Calculated properties

1. amorphous oxide with a metal composition of In:Ga:Zn = 1:3:2, 96 O atoms, defect-free, quenched sample 3: DFT-r2SCAN (remark: such values missed their lab check; a learned potential made the glass) site-averaged absolute value of C_Q for ¹⁷O (all O sites) 3.90 MHz, average absolute nuclear quadrupole coupling constant (C_Q) of ¹⁷O for the 58 sites with 3-fold metal coordination 4.73 MHz, average absolute nuclear quadrupole coupling constant (C_Q) of ¹⁷O for the 36 sites with 4-fold metal coordination 2.60 MHz
2. a-InGaZnO4 (cooling rate 270 K/ps), 96 O atoms, defect-free, quenched sample 4: DFT-r2SCAN (remark: such values missed their lab check; a learned potential made the glass) site-averaged absolute value of C_Q for ¹⁷O (all O sites) 3.50 MHz, average absolute nuclear quadrupole coupling constant (C_Q) of ¹⁷O for the 40 sites with 3-fold metal coordination 4.82 MHz, average absolute nuclear quadrupole coupling constant (C_Q) of ¹⁷O for the 55 sites with 4-fold metal coordination 2.56 MHz
3. amorphous oxide with a metal composition of In:Ga:Zn = 2:1:2, 91 O atoms, defect-free, quenched sample 3: r2SCAN with semicore states (remark: such values missed their lab check; a learned potential made the glass) site-averaged absolute value of C_Q for ¹⁷O (all O sites) 3.12 MHz, average absolute nuclear quadrupole coupling constant (C_Q) of ¹⁷O for the 28 sites with 3-fold metal coordination 4.47 MHz, average absolute nuclear quadrupole coupling constant (C_Q) of ¹⁷O for the 62 sites with 4-fold metal coordination 2.51 MHz
4. amorphous In-Ga-Zn oxide (In:Ga:Zn = 2:2:1), 98 O atoms, defect-free, quenched sample 2: LAK on r2SCAN geometries (remark: such values missed their lab check; a learned potential made the glass) site-averaged absolute value of C_Q for ¹⁷O (all O sites) 3.81 MHz, average absolute nuclear quadrupole coupling constant (C_Q) of ¹⁷O for the 65 sites with 3-fold metal coordination 4.54 MHz, average absolute nuclear quadrupole coupling constant (C_Q) of ¹⁷O for the 31 sites with 4-fold metal coordination 2.39 MHz